First-principles data

When the point defect Nb_Ta in zirconium tantalum telluride ZrTaTe4 (space group P-3m1) (sublattice concentration 1/4) is calculated with PBE, the density of states within about 0.4 eV of the Fermi energy is 0.496 states/eV per atom.
When TaNb2CN2 (space group Amm2) is calculated with r²SCAN, the density of states within about 0.4 eV of the Fermi energy is 0.429 states/eV per atom.